Calculated properties

Task: estimate the DFT-r2SCAN result for Ni$_{2}$Ir (Cmcm).
Answer: energy of formation 0.03 eV per atom

Task: estimate the DFT-r2SCAN result for PtIrO4 (Cmmm).
Answer: energy of formation -0.76 eV per atom

Task: estimate the DFT-r2SCAN result for TiGeO4 (Cmmm).
Answer: energy of formation -2.56 eV per atom

Task: estimate the DFT-r2SCAN result for Mg3ZnSe4 (I-42m).
Answer: energy of formation -1.30 eV per atom

Q: What does DFT-r2SCAN give for CoNbO$_{4}$ (C2/m)?
A: The energy of formation is -2.20 eV per atom.

Q: What does DFT-r2SCAN give for Ta$_{2}$AuAl$_{3}$ (P6$_{3}$/mmc)?
A: The energy of formation is -0.43 eV per atom.

Task: estimate the DFT-r2SCAN result for Be$_{2}$SnGeAs$_{4}$ (I$\bar{4}$).
Answer: energy of formation -0.24 eV per atom

Q: What does rev-vdW-DF2 give for In2SnSe4 (C2/m)?
A: The energy of formation is -0.46 eV per atom.

Q: What does DFT-r2SCAN give for Ca6SiO8 (Fm-3m)?
A: The energy of formation is -3.11 eV per atom.

Task: estimate the DFT-r2SCAN result for Y$_{2}$Au$_{2}$In (P4/mbm).
Answer: energy of formation -0.91 eV per atom

Task: estimate the r2SCAN+rVV10 result for SrNiTeO$_{6}$ (P312).
Answer: energy of formation -1.71 eV per atom

Task: estimate the r2SCAN+rVV10 result for barium borophosphate (P3$_{2}$21).
Answer: energy of formation -2.96 eV per atom

Q: What does DFT-r2SCAN give for Zr$_{2}$Ru$_{3}$Ga$_{9}$ (Cmcm)?
A: The energy of formation is -0.51 eV per atom.

Q: What does r2SCAN+rVV10 give for LiZn$_{2}$InS$_{4}$ (I$\bar{4}$2m)?
A: The energy of formation is -1.04 eV per atom.

Q: What does DFT-HSE06 give for ZnSc$_{2}$O$_{4}$ (Fd$\bar{3}$m)?
A: The energy of formation is -3.08 eV per atom.

Q: What does r2SCAN+rVV10 give for CsLaTe$_{2}$ (R$\bar{3}$m)?
A: The energy of formation is -1.76 eV per atom.

Task: estimate the DFT-r2SCAN result for V$_{6}$MoMn (R$\bar{3}$m).
Answer: energy of formation -0.07 eV per atom

Q: What does r2SCANh give for Li$_{2}$Ti$_{4}$O$_{9}$ (P$\bar{3}$c1)?
A: The energy of formation is -3.17 eV per atom.

Task: estimate the r2SCAN0 result for pyrochlore scandium pyrogermanate.
Answer: energy of formation -2.84 eV per atom

Task: estimate the r2SCAN+D4 result for Sb3AsTe6 (Cm).
Answer: energy of formation -0.09 eV per atom

Task: estimate the r2SCAN+rVV10 result for cubic ZrO2 (Fm-3m).
Answer: energy of formation -3.76 eV per atom
When ZrO2 (phase not stated) is measured, the formation enthalpy is -1101 kJ/mol (298 K).

Q: What does DFT-r2SCAN give for Ti3Co3Al (Cmcm)?
A: The energy of formation is -0.29 eV per atom.

Task: estimate the DFT-HSE06 result for SrMg2O3 (Cmc21).
Answer: energy of formation -2.68 eV per atom

Q: What does r2SCAN+U give for KNiGaF6 (P312)?
A: The energy of formation is -2.79 eV per atom.